Task: estimate the PBEsol result for the [11-2]-oriented open step on the titanium-terminated (111) face of titanium nitride (Fm-3m) (unreconstructed single-layer step on vicinal (375), 7.4 Å terraces, second-lowest-energy edge termination (PBEsol, mid-range μ), least-coordinated atom Ti with CN 2, stoichiometric, Ti site with 2 neighbours within 2.53 Å).
Answer: outward displacement from the bulk position normal to the vicinal surface -0.19 Å, mean signed deviation of bond lengths from their bulk values -7.2 % and centre of gravity of the occupied d states referenced to the Fermi energy -2.15 eV

Q: What does r²SCAN give for titanium diboride(0001) (P6/mmm) (AlB2 structure type, 16.1 Å relaxed slab, surface cell 1×1, cleavage spacing 1.61 Å, Ti/B terminated faces, at the B-terminated surface the outermost B atom) (remark: r2SCAN probably overstates the clean faces' magnetism)?
A: The out-of-plane displacement Δz from the bulk site (positive outward) is -0.06 Å, the lateral atomic relaxation from the bulk-truncated position is 0.00 Å, the Bader effective charge Q is -0.42 e, the nearest-neighbour B-B distance is 1.746 Å and the magnetic moment on the atom is 0.00 Bohr magnetons.

Task: estimate the PBEsol result for a kink in a step parallel to the [1-11] direction on the (110) facet of tantalum (Im-3m) (unreconstructed, from vicinal (17 14 -5), kink spacing 12.3 Å, terrace width 9.6 Å, averaged over Ta atoms with coordination number 10 (cutoff 3.41 Å)).
Answer: outward displacement from the bulk position normal to the vicinal surface -0.09 Å, mean signed deviation of bond lengths from their bulk values -1.4 % and centre of gravity of the occupied d states referenced to the Fermi energy -1.58 eV

Q: What does r²SCAN give for cadmium sulfide(111) (F-43m) (relaxed 1×1 slab with Cd and S terminations, thickness 20.4 Å, interlayer spacing at the cut 2.54 Å, outermost Cd of the Cd-terminated surface) (remark: may depend on the slab's thickness)?
A: The out-of-plane displacement Δz from the bulk site (positive outward) is -0.15 Å, the lateral atomic relaxation from the bulk-truncated position is 0.01 Å, the Bader effective charge Q is 0.74 e and the d_min(Cd-S) is 2.47 Å.

Task: estimate the r²SCAN result for the (001) surface of Ti2N (P42/mnm) (anti-rutile-type structure, 18.1 Å slab, relaxed in the 1×1 cell, cut between atomic planes 1.51 Å apart, with Ti and N outermost on both sides, for the Ti atom 1.50 Å below the outermost atom) (remark: r2SCAN probably overstates the clean faces' magnetism).
Answer: out-of-plane displacement Δz from the bulk site (positive outward) -0.03 Å, lateral atomic relaxation from the bulk-truncated position 0.01 Å, Bader effective charge Q 1.12 e, d_min(Ti-N) 2.069 Å and magnetic moment on the atom 0.03 Bohr magnetons

Q: What does r²SCAN give for titanium dioxide(111) (P42/mnm) (rutile-type structure, 15.3 Å slab, relaxed in the 1×1 cell, a corrugated cut whose sides interlock by 0.24 Å, with O outermost on both sides, on one of the slab's two faces, for the Ti atom 1.57 Å below the outermost atom) (remark: may depend on the slab's thickness; the clean faces are a reconstruction, which may need heat to form)?
A: The out-of-plane displacement Δz from the bulk site (positive outward) is -0.30 Å, the lateral atomic relaxation from the bulk-truncated position is 1.76 Å, the Bader effective charge Q is 2.13 e and the d_min(Ti-O) is 1.605 Å.

Task: estimate the r²SCAN result for iridium oxide(100) (P42/mnm) (rutile structure, 18.0 Å thick slab, O-terminated on both sides, relaxed in a (1×1) surface cell, cleaved between atomic planes 0.53 Å apart, topmost O atom) (remark: r2SCAN probably overstates the clean faces' magnetism).
Answer: out-of-plane displacement Δz from the bulk site (positive outward) 0.07 Å, lateral atomic relaxation from the bulk-truncated position 0.14 Å, Bader effective charge Q -0.79 e, d_min(O-Ir) 1.949 Å and magnetic moment on the atom 0.24 Bohr magnetons

Q: What does r²SCAN give for the (0001) surface of Sc (P63/mmc) (15.6 Å slab, relaxed in the 1×1 cell, cut between atomic planes 2.59 Å apart, for the outermost Sc atom) (remark: a lower, probably false magnetic state was set aside)?
A: The out-of-plane displacement Δz from the bulk site (positive outward) is -0.04 Å, the lateral atomic relaxation from the bulk-truncated position is 0.00 Å and the nearest-neighbour Sc-Sc distance is 3.174 Å.

Task: estimate the PBEsol result for the open [11-2] step on the (111) surface of cobalt (Fm-3m) (10-fold coordinated Co atom (neighbors within 2.94 Å) on the stepped (243) surface with 7.3 Å wide terraces and unreconstructed single-layer steps).
Answer: outward displacement from the bulk position normal to the vicinal surface 0.02 Å, mean signed deviation of bond lengths from their bulk values -0.3 %, centre of gravity of the occupied d states referenced to the Fermi energy -2.13 eV and magnetic moment on the atom 1.67 Bohr magnetons

Task: estimate the r²SCAN result for the (01-12) surface of WC (P-6m2) (WC-type structure, 16.1 Å slab, relaxed in the 1×1 cell, cut between atomic planes 0.41 Å apart, with C outermost on one side and W on the other, on the side cut with C outermost, for the outermost C atom) (remark: r2SCAN probably overstates the clean faces' magnetism).
Answer: out-of-plane displacement Δz from the bulk site (positive outward) -0.69 Å, lateral atomic relaxation from the bulk-truncated position 1.54 Å, Bader effective charge Q -1.29 e, d_min(C-W) 2.092 Å and magnetic moment on the atom 0.10 Bohr magnetons

Q: What does r²SCAN give for calcium oxide(110) (Fm-3m) (outermost Ca atom of a 15.2 Å thick slab, relaxed 1×1 surface cell, cleaved between atomic planes spaced 1.69 Å apart, both surfaces Ca/O-terminated)?
A: The out-of-plane displacement Δz from the bulk site (positive outward) is -0.12 Å, the lateral atomic relaxation from the bulk-truncated position is 0.00 Å, the Bader effective charge Q is 1.51 e and the d_min(Ca-O) is 2.266 Å.

Task: estimate the r²SCAN result for CuPd(111) (Pm-3m) (relaxed 1×1 slab with Cu and Pd terminations, thickness 15.5 Å, interlayer spacing at the cut 0.86 Å, Cu-terminated side, Pd at a depth of 0.72 Å from the outermost atom).
Answer: out-of-plane displacement Δz from the bulk site (positive outward) -0.04 Å, lateral atomic relaxation from the bulk-truncated position 0.00 Å, Bader effective charge Q -0.33 e and d_min(Pd-Cu) 2.521 Å